Compound & Symmetry & Method & Remark & ΔE_mix vs. C2/m TaMoSe4 and C2/m NbMoSe4 [meV/atom] \\
\hline
TaNbMo2Se8 (tantalum niobium molybdenum selenide) & Cm & MS-B86bl & doubtful: it includes the strain energy of another functional's geometry & -0.123 \\